Calculated properties

## HfSiO4 (I41/amd), Si on Hf's site, net spin 1 μB at charge +1 and 0 μB at charge 0
DD-r2SCAN results
remark: the same atoms are lower as another defect; such values missed their lab check
emission width at 0 K (electron capture at charge +1): 0.63 eV

## zinc-blende GaP, Ga_P defect, total magnetic moment 1 μB for q = -1 and 0 μB for q = -2
HISS results
remark: such values missed their lab check
emission width at 0 K (electron capture at charge -1): 0.22 eV
emission width at 0 K (hole capture at charge -2): 0.20 eV

## baddeleyite (O2Zr), N_i defect, total magnetic moment 1 μB for q = 0 and 0 μB for q = -1, metastable configuration at q = 0
DD-r2SCAN results
remark: one charge is never the lowest (negative U); the host also self-traps holes; such values missed their lab check
emission width at 0 K (hole capture at charge -1): 0.59 eV

## 4H-CSi, H_i-Cl_C associate, C(h) site, total magnetization 0 μ_B (q = 0) and 1 μ_B (q = -1)
HISS results
remark: a lower electronic state was found; depends on the cell's size; such values missed their lab check
emission width at 0 K (hole capture at charge -1): 0.44 eV

## alpha-quartz O2Si (P3221), H_i-Va_Si associate, magnetic moment 1 μB in charge state 0 and 0 μB in charge state -1, metastable configuration in charge states 0 and -1
r²SCAN results
remark: such values missed their lab check
emission width at 0 K (electron capture at charge 0): 0.64 eV
emission width at 0 K (hole capture at charge -1): 0.55 eV

## hexagonal GaN, Va_Ga-In_Ga associate, total magnetic moment 1 μB for q = -2 and 0 μB for q = -3
r²SCAN results
remark: such values missed their lab check
emission width at 0 K (hole capture at charge -3): 0.29 eV

## m-HfO2, Va_O-Sr_Hf associate, at the O site with 3 Hf neighbors (average distance 2.08 Å), spin moment 0 μB in the 0 charge state and 1 μB in the -1 charge state
HISS results
remark: the host also self-traps holes; such values missed their lab check
emission width at 0 K (hole capture at charge -1): 0.54 eV

## zinc-blende InP, In_i defect, total magnetic moment 0 μB for q = +3 and 1 μB for q = +2
DD-r2SCAN results
remark: such values missed their lab check
emission width at 0 K (electron capture at charge +3): 0.16 eV
emission width at 0 K (hole capture at charge +2): 0.17 eV

## wurtzite AlN (P63mc), Cr_Al defect, total magnetic moment 1 μB for q = +2 and 2 μB for q = +1
r²SCAN results
remark: such values missed their lab check
emission width at 0 K (electron capture at charge +2): 0.59 eV

## cubic O3Y2 (Ia-3), Al_Y defect, at the Y site with 6 O neighbors (average distance 2.28 Å), spin moment 1 μB in the +1 charge state and 0 μB in the 0 charge state
HSE06 results
remark: such values missed their lab check
emission width at 0 K (electron capture at charge +1): 0.56 eV

## diamond cubic Si, Ga_Si-Al_Si associate, total magnetic moment 1 μB for q = -1 and 0 μB for q = -2
HISS results
remark: the pair isn't bound at some charges; such values missed their lab check
emission width at 0 K (hole capture at charge -2): 0.18 eV

## c-BN, Ti_B defect, total magnetic moment 1 μB for q = 0 and 2 μB for q = -1
DD-r2SCAN results
remark: such values missed their lab check
emission width at 0 K (hole capture at charge -1): 0.60 eV

## rutile O2Ti (P42/mnm), H_i defect, total magnetic moment 0 μB for q = +1 and 1 μB for q = 0
HISS results
remark: depends on the cell's size; the host also self-traps holes; such values missed their lab check
emission width at 0 K (hole capture at charge 0): 0.60 eV

## MgO (Fm-3m), Ti on Mg's site, net spin 0 μB at charge +2 and 1 μB at charge +1
HISS results
remark: such values missed their lab check
emission width at 0 K (hole capture at charge +1): 0.77 eV

## cassiterite (O2Sn), Mg_Sn defect, total magnetic moment 1 μB for q = -1 and 0 μB for q = -2
DD-r2SCAN results
remark: such values missed their lab check
emission width at 0 K (electron capture at charge -1): 0.55 eV

## alpha-Al2O3 (R-3c), Hf on Al's site next to interstitial H, net spin 1 μB at charge +1 and 0 μB at charge 0
HISS results
remark: one charge is never the lowest (negative U); such values missed their lab check
emission width at 0 K (electron capture at charge +1): 0.79 eV
emission width at 0 K (hole capture at charge 0): 0.78 eV